{"formula": "AlN", "case": "complex formed by Al-site Si and Al-site Ge (Si_Al–Ge_Al), charge -1, spin 1/2, about Cs symmetry, nucleus: Al with 4 N at 1.87 to 1.92 Å, 2.86 Å from the atom with the most spin, mean of 2 alike", "xc": "DD-PBE0 on HSE06 geometries", "remark": "this charge is never the stable one; the isotropic part lacks core polarization", "²⁷Al Fermi contact coupling A_iso [MHz]": -6.26, "²⁷Al dipolar hyperfine coupling b (A∥ = a_iso + 2b) [MHz]": 3.18}